Simulation summary

We ran r2SCAN meta-GGA on amorphous indium silicon zinc oxide (In:Si:Zn = 3:1:2 in atomic ratio) with interstitial hydrogen (q = -1, H attached to an O that binds In at 2.17 Å, 2.21 Å and 2.39 Å, with the second-nearest O 2.29 Å from H) (remark: a learned potential made the glass; this method's wavenumbers just missed their lab check) and found that its harmonic wavenumber of the O–H stretching mode is 3437 cm⁻¹, its O-H bond length is 0.979 Å and its QB(H) is 0.54 e.
We ran CCSD(T)//ωB97X-D3(BJ) on the protolytic elimination of HBr from TaBr4F + HF to form TaBr3F2 in the gas phase (remark: the same calculation in ωB97M-V missed its lab check on transition metals' reaction enthalpies) and found that its enthalpy change from reactants to products at 298 K is -34.1 kJ mol⁻¹.
We ran HSE06 on r²SCAN geometries on an In atom (bonded to 6 O; 3.08 Å from the defect) at interstitial H (charge +1; as a hydroxyl; nearest metals Zn at 2.4 Å, In at 2.6 Å, In at 2.7 Å, In at 3.0 Å and In at 3.1 Å) in a-InZnO (In:Zn = 5:1) (remark: such values missed their lab check, which had only other elements; a learned potential made the glass) and found that its ¹¹⁵In NMR quadrupolar coupling parameter C_Q is -314 MHz.
We ran DD-RSH-CAM on a Nb atom occupying an Y lattice site in YAl3N4 (Cm) (ordered alloy) (remark: less sure for a partly filled d or f shell) and found that its (2+/+) double donor level above the valence band is 3.02 eV, its (2+/+) double donor level below the conduction band is 1.24 eV, its (+/0) donor level above the valence band is 3.58 eV and its (+/0) donor level below the conduction band is 0.67 eV.
We ran PBE0-D3(BJ) on r²SCAN+rVV10 geometries on the reaction Ta-O + H2S → Ta-SH + H-O of one molecule with one Ta-O bond in glassy Ta2O5 (scission of a representative 1.9 Å bond, with 6 O around the attacked tantalum and 2 Ta subtending 141° at the leaving oxygen) (remark: not checked against measurements; a learned potential made the glass; other bonds change too; the search is unsure in glasses with a metal) and found that its energy of the pre-reaction complex relative to the gas-phase molecule and the bare glass is 1.57 eV.
When aqueous HF-assisted peracetic acid oxidation of the Si-Si bond of Si(SiH3)2F-SiH3, a cluster model for silicon (extra explicit H2O: 3, etchant: 1 M and preassociated, oxidation: multistep) is calculated with r²SCAN-D4/SMD//B3LYP-D4 (remark: this method missed its lab check; in ωB97M-V/SMD it lies below a neighboring minimum, so is no barrier from that side), the Gibbs free energy of the first transition state (Si-O bond formation and H transfer) relative to the separated reactants at 25 °C is 34.2 kJ mol⁻¹.
When Cu at the Σ5 (310)[001] symmetric tilt grain boundary in bcc W (substituting for W, 6.3 solute atoms per nm²) is calculated with r²SCAN + Landauer transport (remark: this method missed its lab check on pure metals' clean boundaries; the solute changed the boundary's structure; the functionals differ widely on the added resistance; may not be converged), the increase in resistance-area product over the clean boundary is 0.17 fΩ m², the RA product is 1.31 fΩ m², the average electron reflection coefficient is 53.2 % and the area-normalized Landauer conductance is 0.4068 ×10¹⁵ S/m².
We ran binary-encounter-Bethe (BEB) theory on G0W0 levels//ωB97X-D3(BJ) on gaseous CF3CH=CHCF3 (name: (E)-1,1,1,4,4,4-hexafluoro-2-butene) (remark: not checked against measurements) and found that its electron-impact ionisation rate coefficient for Maxwellian electrons at kT = 2 eV is 4.8e-17 m³/s, its electron-impact ionisation rate coefficient for Maxwellian electrons at kT = 3 eV is 6.7e-16 m³/s, its electron-impact ionisation rate coefficient for Maxwellian electrons at kT = 5 eV is 7.2e-15 m³/s and its electron-impact ionisation rate coefficient for Maxwellian electrons at kT = 10 eV is 5.6e-14 m³/s.